According to r2SCAN meta-GGA, a self-supporting film (orientation (001), thickness 2.98 nm) of Si2Ti (Fddd, #70) (with a the shortest axis and c the longest, 14 atomic layers, with 5.1 H atoms/nm² adsorbed in an ordered layer on the top face, 300 K, current along [1-10], by projection on atomic spheres) has a proportion of the total ballistic conductance G_bal in the hydrogen adlayer of 0.1 %, a G_layer/G_total (ballistic, layer 1 from the top, Ti/Si) of 8.6 %, a G_layer/G_total (ballistic, layer 2 from the top, Ti/Si) of 6.1 %, a G_layer/G_total (ballistic, layer 3 from the top, Ti/Si) of 6.3 %, a G_layer/G_total (ballistic, layer 4 from the top, Ti/Si) of 6.9 % and a G_layer/G_total (ballistic, layer 5 from the top, Ti/Si) of 7.3 %.
At the r2SCAN meta-GGA level, a self-supporting film (orientation (100), thickness 1.13 nm) of HfN (Fm-3m, #225) (5 atomic layers, 300 K, current along [011], by projection on atomic spheres) shows a G_layer/G_total (ballistic, layer 1 from the top, Hf/N) of 19.9 %, a G_layer/G_total (ballistic, layer 2 from the top, Hf/N) of 21.3 % and a G_layer/G_total (ballistic, layer 3 from the top, Hf/N) of 17.7 %.